{"formula": "PtCu₂(101)", "sg": "No. 141", "case": "t_film = 10.9 Å", "xc": "MS-PBEl", "workfunction [eV]": 4.89}
{"formula": "PdNi₅(112̄0)", "sg": "No. 187", "case": "t_film = 7.6 Å", "xc": "HISS", "workfunction [eV]": 4.39}
{"formula": "Mn3Ga", "case": "(10-10) film, about 9 Å thick", "xc": "HSE06", "remark": "not the ground state; doubtful: the result may owe much to the strain of another method's geometry", "workfunction [eV]": 4.62}
{"formula": "GaSn2Bi", "sg": "I-42d", "case": "(110) surface, 9.1 Å film", "xc": "mBEEF", "workfunction [eV]": 4.38}
{"formula": "TiAl₂(100)", "sg": "No. 59", "case": "t_film = 7.7 Å", "xc": "PBEsol", "workfunction [eV]": 3.82}
{"formula": "Ta₄Ru₅Zn(110)", "sg": "No. 123", "case": "t_film = 8.9 Å", "xc": "LDA", "workfunction [eV]": 4.62}
{"formula": "Mg₃La₂Zn₃(112̄0)", "sg": "No. 160", "case": "t_film = 7.5 Å", "xc": "SG4", "workfunction [eV]": 3.36}
{"formula": "Co₂Cu₂Al(001)", "sg": "No. 139", "case": "t_film = 14.2 Å", "xc": "BEEF-vdW", "workfunction [eV]": 4.70}